First-principles data

PBE+D3(BJ) gives MgP2TiTe6 in C2 (remark: not the ground state) a density of 5.351 g/cm³, a mean distance to the nearest neighbour of 2.528 Å, a lattice constant a of 6.844 Å, a lattice constant b of 11.87 Å, a lattice constant c of 7.234 Å and a β of the conventional cell of 108.1 °.